Relaxed structures from a DFT study of Ag on Al's site in GaAl3P4 (P-43m)

They can include metastable forms and reference structures, such as a clean host or a free molecule. Learned potentials proposed many of the starting structures, and made any amorphous part.

A periodic cell (1 Ag, 17 Al, 6 Ga and 24 P atoms, charge +1, net moment 3 μB), relaxed in HSE06:
48
Lattice="-5.4726 -5.4726 5.4726 -5.4726 5.4726 5.4726 -5.4726 0 -10.9453" pbc="T T T"
P -6.906 1.295 -6.77
Al -8.196 -2.711 -5.486
Ga -5.44 -0.022 -5.454
Al -8.225 2.76 -5.457
P -9.523 -4.17 -4.168
P -6.842 -1.375 -4.093
P -9.582 1.373 -4.103
P -4.105 1.368 -4.096
Al -8.192 0.023 -2.76
Ag -10.952 -2.734 -2.731
Al -13.701 0.023 -2.714
Al -2.738 -0.007 -2.737
Al -10.948 2.742 -2.736
Al -5.47 2.732 -2.73
P -4.103 -1.369 -1.37
P -12.314 1.375 -1.367
P -6.839 1.368 -1.364
P -9.572 4.093 -1.366
P -9.518 -1.302 -1.3
Al -8.193 -2.762 0.02
Ga -10.97 0.023 0.023
Ga -5.473 -0.011 -0.004
Al -8.201 2.734 0.002
P -12.312 -1.37 1.376
P -6.843 -1.363 1.372
P -9.567 1.376 1.375
P -4.112 1.367 1.363
P -6.842 4.105 1.37
Al -5.478 -2.741 2.729
Al -8.209 -0.001 2.735
Al -2.75 -0.013 2.703
Al -10.941 2.731 2.747
Al -5.481 2.732 2.726
Al -13.67 -0.011 2.769
P -6.844 -4.104 4.094
P -9.575 -1.364 4.098
P -4.109 -1.372 4.099
P -12.307 1.367 4.111
P -6.852 1.376 4.099
P -4.107 4.097 4.095
Ga -5.448 0.023 5.447
Al -8.226 -2.762 5.452
Ga -10.945 -0.012 5.474
Al -8.219 2.733 5.471
Ga -5.508 5.453 5.452
P -6.903 -1.3 6.771
P -9.583 1.368 6.836
P -6.847 4.093 6.837

A periodic cell (1 Ag, 17 Al, 6 Ga and 24 P atoms, net moment 2 μB), relaxed in HSE06:
48
Lattice="-5.4726 -5.4726 5.4726 -5.4726 5.4726 5.4726 -5.4726 0 -10.9453" pbc="T T T"
P -6.849 -1.348 -9.561
P -6.959 1.352 -6.782
Al -8.164 -2.737 -5.499
Ga -10.944 -0.02 -5.453
Ga -5.471 0.027 -5.498
Ga -10.946 -5.444 -5.45
Al -8.256 2.74 -5.446
P -9.46 -4.123 -4.159
P -6.821 -1.366 -4.116
P -9.599 1.363 -4.082
Al -8.181 0.012 -2.761
Ag -10.948 -2.798 -2.742
Al -2.737 -0.002 -2.736
Al -10.947 2.749 -2.737
P -4.099 -1.375 -1.372
P -12.294 1.365 -1.392
P -6.836 1.377 -1.374
P -9.57 4.122 -1.385
P -9.495 -1.333 -1.346
Al -8.184 -2.757 -0.001
Ga -10.95 -0.018 -0.019
Ga -5.478 -0.008 -0.007
Al -8.213 2.746 -0.014
P -9.566 -4.104 1.361
P -12.3 -1.391 1.36
P -6.847 -1.365 1.372
P -9.57 1.366 1.356
P -4.128 1.36 1.372
P -6.847 4.099 1.373
Al -10.932 -2.744 2.729
Al -5.491 -2.74 2.744
Al -13.646 -0.005 2.723
Al -8.211 0.004 2.737
Al -2.772 -0.004 2.749
Al -10.938 2.734 2.729
Al -5.484 2.733 2.744
P -6.854 -4.101 4.113
P -9.576 -1.368 4.1
P -4.119 -1.39 4.114
P -12.293 1.36 4.102
P -6.852 1.365 4.118
P -4.128 4.107 4.114
Al -8.237 -2.754 5.475
Ga -10.942 -0.007 5.478
Al -8.207 2.746 5.488
P -6.931 -1.33 6.823
P -9.588 1.381 6.847
Al -8.243 0.017 8.231

A periodic cell (1 Ag, 17 Al, 6 Ga and 24 P atoms, charge -2), relaxed in HSE06:
48
Lattice="-5.4726 -5.4726 5.4726 -5.4726 5.4726 5.4726 -5.4726 0 -10.9453" pbc="T T T"
P -6.839 -1.36 -9.575
Al -8.207 -0.013 -8.157
P -9.589 -1.396 -6.821
P -6.889 1.306 -6.792
Al -8.216 -2.789 -5.458
Ga -5.537 -0.022 -5.465
Al -8.205 2.684 -5.487
P -9.532 -4.166 -4.152
P -6.866 -1.402 -4.059
P -4.1 1.349 -4.12
P -9.591 1.366 -4.09
Ag -10.95 -2.742 -2.738
Al -5.494 -2.736 -2.699
Al -8.226 0 -2.696
Al -2.739 0.006 -2.736
Al -10.946 2.731 -2.736
P -6.874 -4.11 -1.36
P -4.105 -1.362 -1.355
P -12.302 1.367 -1.383
P -6.82 1.399 -1.377
P -9.581 4.113 -1.369
P -9.53 -1.316 -1.315
Al -8.227 -2.692 0.001
Ga -16.356 -0.022 -0.009
Ga -10.912 0 -0.005
Ga -5.477 0.015 0.013
Al -8.22 2.742 -0.009
P -12.303 -1.395 1.348
P -6.835 -1.367 1.398
P -9.585 1.407 1.4
P -4.074 1.364 1.36
P -6.844 4.112 1.355
Al -10.931 -2.735 2.703
Al -13.687 -0.012 2.685
Al -8.21 0.023 2.737
Al -5.456 2.737 2.699
Al -5.49 -2.735 2.771
P -6.849 -4.124 4.12
P -9.587 -1.366 4.076
P -6.837 1.41 4.074
P -4.083 4.069 4.059
Al -8.193 -2.691 5.471
Ga -10.944 0.015 5.459
Ga -5.507 0 5.474
Al -8.202 2.743 5.484
P -6.889 -1.313 6.785
P -9.601 1.398 6.851
Al -8.194 0 8.168

A periodic cell (1 Ag, 17 Al, 6 Ga and 24 P atoms, charge -1, net moment 1 μB), relaxed in HSE06:
48
Lattice="-5.4726 -5.4726 5.4726 -5.4726 5.4726 5.4726 -5.4726 0 -10.9453" pbc="T T T"
P -6.835 -1.342 -9.566
Al -8.202 0.031 -8.182
P -9.564 -1.372 -6.837
P -6.912 1.369 -6.756
Ga -10.919 -5.449 -5.472
Al -8.17 -2.754 -5.5
Ga -5.507 0.017 -5.466
Al -8.254 2.717 -5.442
P -9.502 -4.101 -4.173
P -6.839 -1.384 -4.088
P -9.608 1.343 -4.076
P -4.103 1.36 -4.094
Al -5.49 2.734 -2.756
Ag -10.955 -2.736 -2.739
Al -5.475 -2.739 -2.72
Al -8.227 -0.032 -2.716
Al -2.738 -0.004 -2.733
Al -10.947 2.738 -2.734
P -6.844 -4.102 -1.354
P -4.103 -1.369 -1.356
P -12.291 1.344 -1.396
P -6.849 1.37 -1.376
P -9.588 4.129 -1.374
P -9.506 -1.382 -1.285
Al -8.182 -2.734 0.047
Ga -10.934 -0.031 -0.006
Ga -5.479 0.003 0.007
Al -8.222 2.747 -0.016
P -12.333 -1.375 1.369
P -6.822 -1.364 1.406
P -9.581 1.381 1.371
P -4.102 1.374 1.361
P -6.847 4.105 1.36
Al -13.689 0.027 2.719
Al -8.213 0.016 2.738
Al -5.476 2.739 2.724
Al -5.462 -2.735 2.76
P -6.848 -4.108 4.101
P -9.604 -1.366 4.068
P -6.843 1.387 4.1
P -4.109 4.093 4.092
Al -8.238 -2.723 5.434
Ga -10.942 0.001 5.468
Ga -5.5 -0.028 5.476
Al -8.2 2.748 5.492
P -6.917 -1.368 6.758
P -9.58 1.376 6.851
Al -8.199 -0.027 8.181

A periodic cell (1 Ag, 17 Al, 6 Ga and 24 P atoms, charge +4), relaxed in HSE06 with forces of up to 0.15 eV/Å left:
48
Lattice="-5.4726 -5.4726 5.4726 -5.4726 5.4726 5.4726 -5.4726 0 -10.9453" pbc="T T T"
P -7.059 1.35 -6.81
Al -8.131 -2.506 -5.577
Ga -5.373 0.138 -5.611
Al -8.356 2.753 -5.429
P -6.69 -1.271 -4.195
P -9.681 1.334 -4.091
P -8.883 -3.42 -3.476
Al -8.101 0.111 -2.915
Al -2.775 -0.012 -2.777
Ag -11.156 -2.662 -2.696
Al -5.481 2.728 -2.729
Al -10.953 2.753 -2.725
P -8.91 -1.971 -1.97
P -4.084 -1.348 -1.355
P -12.369 1.403 -1.369
P -6.878 1.365 -1.396
P -9.578 4.122 -1.401
Ga -5.519 -0.028 -0.045
Al -8.202 2.76 -0.033
Al -8.029 -2.916 0.089
Ga -11.244 0.305 0.309
P -4.219 1.343 1.349
P -9.586 -4.067 1.351
P -12.368 -1.401 1.368
P -6.864 -1.361 1.353
P -1.456 -1.398 1.442
P -9.514 1.364 1.359
P -6.864 4.086 1.376
Al -5.514 -2.741 2.716
Al -2.882 0.004 2.69
Al -5.557 2.681 2.736
Al -10.851 2.77 2.734
Al -8.227 -0.057 2.758
Al -13.532 -0.05 2.914
P -6.903 -4.073 4.078
P -9.58 -1.421 4.093
P -4.205 -1.344 4.117
P -6.913 1.333 4.136
P -4.177 4.081 4.113
P -12.084 1.308 4.16
Ga -5.868 5.175 5.205
Al -8.33 -2.828 5.463
Ga -10.851 -0.097 5.546
Ga -5.565 -0.041 5.515
Al -8.27 2.7 5.491
P -7.098 -1.352 6.828
P -9.603 1.372 6.888
Al -8.326 0.036 8.281

A periodic cell (1 Ag, 17 Al, 6 Ga and 24 P atoms, charge +3, net moment 1 μB), relaxed in HSE06:
48
Lattice="-5.4726 -5.4726 5.4726 -5.4726 5.4726 5.4726 -5.4726 0 -10.9453" pbc="T T T"
P -6.849 -1.364 -9.567
P -6.963 1.352 -6.744
Al -8.149 -2.676 -5.539
Ga -10.897 -0.003 -5.482
Ga -5.393 0.015 -5.473
Al -8.268 2.801 -5.407
P -9.464 -4.117 -4.193
P -6.819 -1.356 -4.132
P -9.595 1.365 -4.087
Al -8.17 0.016 -2.799
Ag -10.948 -2.775 -2.735
Al -13.725 0.023 -2.679
Al -2.735 -0.022 -2.738
Al -5.469 2.717 -2.717
Al -10.947 2.755 -2.737
P -4.095 -1.381 -1.375
P -12.297 1.368 -1.386
P -6.858 1.359 -1.363
P -9.571 4.106 -1.38
P -9.493 -1.323 -1.303
Al -8.161 -2.813 0.025
Ga -10.993 0.001 0.011
Ga -5.477 -0.023 -0.023
Ga -0.079 0.013 -0.006
Al -8.21 2.735 -0.006
P -9.567 -4.094 1.39
P -12.309 -1.362 1.396
P -6.846 -1.357 1.357
P -9.557 1.354 1.361
P -4.153 1.366 1.369
P -6.847 4.089 1.376
Al -5.479 -2.75 2.714
Al -8.211 -0.02 2.737
Al -2.764 0.007 2.678
Al -10.925 2.736 2.724
Al -13.654 0.004 2.792
Al -5.497 2.733 2.751
P -6.852 -4.091 4.084
P -9.579 -1.361 4.112
P -4.109 -1.363 4.083
P -6.862 1.348 4.12
P -12.27 1.368 4.102
P -4.129 4.116 4.13
Al -8.26 -2.811 5.447
Ga -10.944 -0.021 5.491
Al -8.21 2.734 5.48
P -6.937 -1.324 6.785
P -9.569 1.365 6.835

A periodic cell (1 Ag, 17 Al, 6 Ga and 24 P atoms), relaxed in HSE06:
48
Lattice="-5.4726 -5.4726 5.4726 -5.4726 5.4726 5.4726 -5.4726 0 -10.9453" pbc="T T T"
P -6.835 -1.326 -9.564
Al -8.196 0.07 -8.206
P -9.539 -1.353 -6.854
P -6.957 1.452 -6.721
Al -8.103 -2.716 -5.56
Ga -10.939 -5.414 -5.466
Ga -5.479 0.056 -5.482
Al -8.315 2.763 -5.386
P -9.461 -4.022 -4.221
P -6.815 -1.364 -4.11
P -9.627 1.317 -4.057
P -4.106 1.366 -4.081
Al -5.513 2.73 -2.754
Ag -10.947 -2.769 -2.738
Al -8.229 -0.063 -2.727
Al -2.737 -0.014 -2.737
Al -10.948 2.753 -2.737
P -6.823 -4.095 -1.356
P -4.095 -1.374 -1.354
P -12.266 1.316 -1.418
P -6.873 1.353 -1.386
P -9.585 4.145 -1.384
P -9.484 -1.455 -1.264
Ga -10.931 -0.061 -0.01
Ga -5.487 0 -0.005
Al -8.227 2.745 -0.022
Al -8.136 -2.765 0.087
P -12.353 -1.35 1.383
P -6.802 -1.363 1.415
P -9.576 1.362 1.356
P -4.124 1.375 1.357
P -6.851 4.096 1.357
Al -8.211 0.005 2.736
Al -13.694 0.07 2.734
Al -10.928 2.737 2.74
Al -5.491 2.734 2.735
Al -5.438 -2.741 2.755
P -6.845 -4.105 4.083
P -9.621 -1.364 4.059
P -6.844 1.36 4.118
P -4.134 4.109 4.109
Al -8.286 -2.763 5.388
Ga -5.488 -0.062 5.481
Ga -10.935 0.001 5.477
Al -8.194 2.744 5.495
P -6.941 -1.451 6.738
P -9.551 1.357 6.859
Al -8.195 -0.06 8.195

A periodic cell (1 Ag, 17 Al, 6 Ga and 24 P atoms), relaxed in HSE06:
48
Lattice="-5.4726 -5.4726 5.4726 -5.4726 5.4726 5.4726 -5.4726 0 -10.9453" pbc="T T T"
P -6.836 -1.336 -9.562
P -9.562 -1.38 -6.843
P -6.963 1.383 -6.774
Ga -10.943 -5.426 -5.459
Al -8.142 -2.733 -5.517
Ga -10.944 -0.04 -5.463
Ga -5.477 0.044 -5.488
Al -8.278 2.742 -5.429
P -9.458 -4.089 -4.168
P -6.813 -1.369 -4.116
P -9.61 1.344 -4.074
P -4.097 1.368 -4.094
Al -8.191 -0.013 -2.755
Ag -10.947 -2.779 -2.737
Al -2.737 -0.011 -2.736
Al -10.947 2.749 -2.736
Al -5.487 2.729 -2.747
P -4.095 -1.378 -1.362
P -12.283 1.345 -1.4
P -6.853 1.369 -1.376
P -9.583 4.136 -1.383
P -9.475 -1.368 -1.313
Al -8.166 -2.755 0.042
Ga -10.948 -0.039 -0.012
Ga -5.484 -0.007 -0.007
Al -8.225 2.746 -0.019
P -12.33 -1.38 1.372
P -6.827 -1.366 1.393
P -9.575 1.362 1.356
P -4.128 1.372 1.355
P -6.852 4.096 1.363
Al -5.463 -2.741 2.746
Al -13.659 0.024 2.74
Al -8.211 0.004 2.737
Al -2.761 0.024 2.732
Al -10.933 2.733 2.737
Al -5.489 2.732 2.737
P -6.851 -4.103 4.095
P -9.595 -1.369 4.079
P -12.293 1.371 4.119
P -6.846 1.361 4.118
P -4.135 4.104 4.115
Al -8.254 -2.753 5.433
Ga -10.936 -0.007 5.477
Al -8.196 2.746 5.493
P -6.946 -1.366 6.788
P -9.571 1.371 6.849
Al -8.231 -0.011 8.224

The host's own cell (GaAl3P4), relaxed in DD-RSH-CAM with the lattice held:
{"group": "P-43m", "cell": {"a": 5.473}, "sites": [["Al", "3c", 0, 0.5, 0.5], ["Ga", "1a", 0, 0, 0], ["P", "4e", 0.251, 0.251, 0.251]]}
